Calculated properties

Pt4RhCu5 (C2/m) by PBEsol+DMFT -> highest long-lived on-site d-electron moment in the paramagnetic (PM) phase 0.220 μ_B, instantaneous d-shell moment (maximum over sites) 1.230 μ_B, QP mass enhancement 1.081